DFT results

crystal; symmetry; method; result
C24H36N2O6S2; P-1; r2SCAN+rVV10; "m*_DOS (electrons) 12 m₀; conduction band effective density of states Nc at 300 K 1e+21 cm^-3; energy separation between the two lowest conduction bands 1.14 eV; mh* 17 m₀; hole density-of-states effective mass 9.5 m₀; NV (300 K) 7.3e+20 cm^-3"
Sc2H2BrCl3; P3m1; r2SCAN+rVV10; "m*_DOS (electrons) 9.2 m₀; conduction band effective density of states Nc at 300 K 7e+20 cm^-3; energy separation between the two lowest conduction bands 0.00 eV; mh* 1.7 m₀; hole density-of-states effective mass 2.9 m₀; NV (300 K) 1.2e+20 cm^-3"
Rb2Na3CuAs2; P63/mmc; r2SCAN+rVV10; "m*_DOS (electrons) 0.25 m₀; conduction band effective density of states Nc at 300 K 3.1e+18 cm^-3; energy separation between the two lowest conduction bands 0.58 eV; mh* 2.2 m₀; hole density-of-states effective mass 4.1 m₀; NV (300 K) 2.1e+20 cm^-3"
NaAg2SeCl8; P2/m; r2SCAN+rVV10; "m*_DOS (electrons) 11 m₀; conduction band effective density of states Nc at 300 K 9.6e+20 cm^-3; gap to the next-higher conduction band in the same spin channel 0.63 eV; mh* 2.2 m₀; hole density-of-states effective mass 4.3 m₀; NV (300 K) 2.2e+20 cm^-3"
K2AcScTe4; P2/m; r2SCAN+rVV10; "m*_DOS (electrons) 1.3 m₀; conduction band effective density of states Nc at 300 K 3.7e+19 cm^-3; energy separation between the two lowest conduction bands 0.08 eV; mh* 0.60 m₀; hole density-of-states effective mass 0.80 m₀; NV (300 K) 1.8e+19 cm^-3"
ScNbCo2Bi2; Pmn21; r2SCAN meta-GGA; "m*_DOS (electrons) 2.8 m₀; conduction band effective density of states Nc at 300 K 1.2e+20 cm^-3; energy separation between the two lowest conduction bands 0.00 eV; mh* 1.0 m₀; hole density-of-states effective mass 1.7 m₀; NV (300 K) 5.6e+19 cm^-3"
K2NaInSb2; Cmce; r2SCAN+rVV10; "m*_DOS (electrons) 0.29 m₀; conduction band effective density of states Nc at 300 K 4e+18 cm^-3; energy separation between the two lowest conduction bands 0.00 eV; mh* 0.79 m₀; hole density-of-states effective mass 1.6 m₀; NV (300 K) 5.1e+19 cm^-3"
Fr4AmO5; C2; r2SCAN meta-GGA; "m*_DOS (electrons) 11 m₀; conduction band effective density of states Nc at 300 K 9.6e+20 cm^-3; gap to the next-higher conduction band in the same spin channel 0.00 eV; mh* 20 m₀; hole density-of-states effective mass 13 m₀; NV (300 K) 1.2e+21 cm^-3"
Tb7MnBr12; R-3; r2SCAN+rVV10; "m*_DOS (electrons) 7.7 m₀; conduction band effective density of states Nc at 300 K 5.4e+20 cm^-3; gap to the next-higher conduction band in the same spin channel 0.09 eV; mh* 2.4 m₀; hole density-of-states effective mass 6.4 m₀; NV (300 K) 4e+20 cm^-3"
CuMnCl6; C2/m; r2SCAN+U+rVV10; "m*_DOS (electrons) 5.7 m₀; conduction band effective density of states Nc at 300 K 3.4e+20 cm^-3; gap to the next-higher conduction band in the same spin channel 0.17 eV; energy distance to the bottom of the conduction band of opposite spin 1.87 eV; mh* 3.2 m₀; hole density-of-states effective mass 4.3 m₀"
C14H16N6NiO4S2; P-1; r2SCAN+rVV10; "m*_DOS (electrons) 6.2 m₀; conduction band effective density of states Nc at 300 K 3.9e+20 cm^-3; gap to the next-higher conduction band in the same spin channel 0.00 eV; energy distance to the bottom of the conduction band of opposite spin 0.00 eV; mh* 27 m₀; hole density-of-states effective mass 9.2 m₀"
Pa2MoO6; I4/mmm; r2SCAN meta-GGA; "m*_DOS (electrons) 3.6 m₀; conduction band effective density of states Nc at 300 K 1.7e+20 cm^-3; energy separation between the two lowest conduction bands 0.41 eV; mh* 4.4 m₀; hole density-of-states effective mass 10 m₀; NV (300 K) 8.3e+20 cm^-3"
cubic perovskite AgMgF3; Pm-3m; r2SCAN meta-GGA; "m*_DOS (electrons) 0.47 m₀; conduction band effective density of states Nc at 300 K 8.2e+18 cm^-3; mh* 4.3 m₀; hole density-of-states effective mass 29 m₀; NV (300 K) 3.8e+21 cm^-3; splitting of the top two valence bands 0.00 eV"
beta-AgVO3; C2/m; r2SCAN meta-GGA; "m*_DOS (electrons) 3.7 m₀; conduction band effective density of states Nc at 300 K 1.8e+20 cm^-3; energy separation between the two lowest conduction bands 0.13 eV; mh* 6.0 m₀; hole density-of-states effective mass 11 m₀; NV (300 K) 9.2e+20 cm^-3"
C10H14O2; P21; r2SCAN+rVV10; "m*_DOS (electrons) 18 m₀; conduction band effective density of states Nc at 300 K 1.9e+21 cm^-3; energy separation between the two lowest conduction bands 0.00 eV; mh* 27 m₀; hole density-of-states effective mass 14 m₀; NV (300 K) 1.3e+21 cm^-3"
LaCeBr6; Amm2; r2SCAN+rVV10; "m*_DOS (electrons) 28 m₀; conduction band effective density of states Nc at 300 K 3.8e+21 cm^-3; gap to the next-higher conduction band in the same spin channel 0.00 eV; hole density-of-states effective mass 26 m₀; NV (300 K) 3.3e+21 cm^-3; energy separation to the next valence band of the same spin 0.00 eV"